Calculated properties

ReCeB2 in Pnma was studied in r²SCAN, where its calculated density equals 11.08 g/cm3, its signed distance to the hull of all other phases (positive above) equals 26 meV/atom, its crystal binding energy relative to isolated atoms equals 6.46 eV per atom and its Fermi-level density of states equals 0.74 per eV per atom.

Within r²SCAN, CuPt3O6 in Cmmm is found to have a V/N of 11.2 Å^3/atom.